Q: What does DFT-PBEsol give for HfMoP in P6̄2m?
A: The volume is 15 Å³/atom.

Task: estimate the OFR2 result for ReIr₅ in Cmmm.
Answer: volume 14 Å³/atom

Q: What does PBEsol+U give for AgZnVO₄ in I4̄?
A: The volume is 15 Å³/atom.

Task: estimate the DFT-PBEsol result for ordered Rb₀.₅Cs₀.₅TlBr₀.₅Cl₁.₅ in Pm.
Answer: volume 36 Å³/atom